formula, symmetry, theory, distance from calcium to the closest atom in its first coordination shell [Å], d_max from Ca to its first coordination shell [Å]
CaGe4O9, C2, r2SCAN meta-GGA, 2.394, 2.568
CaO2, "C2/c, no. 15", r2SCAN meta-GGA, 2.397, 2.441